Computed values

Formula  Space group  System  Functional  Result
Ac₂MgO₄  I4/mmm  -  r²SCAN+U+rVV10  V/N 15.9 Å3/atom
YBiO4  P2/c  -  r2SCAN  magnetization M 0.00 μ_B/atom
Ba2ScTaS6  P-3m1  -  r²SCAN+rVV10  V/N 24.3 Å3/atom
MoZn₃  Pm3̄m  -  r2SCAN  formation energy per atom -0.08 eV atom⁻¹
MnF₃  P312  element: Mn  PBEsol+U+V (U and V by linear response)  PBEsol+U+V max. site moment 4.26 μ_B
Na2Au2Ge  Fdd2  -  r2SCAN  V/N 22.6 Å3/atom
BaAl₂Te₄  P4/nbm  -  PBE  calculated minimum direct band gap 1.57 eV
orthorhombic perovskite YbVO₃  -  -  r²SCAN+U  theoretical density 8.24 g/cm3; energy relative to competing phases -42 meV atom⁻¹; density of states at the Fermi energy 0.70 per eV per atom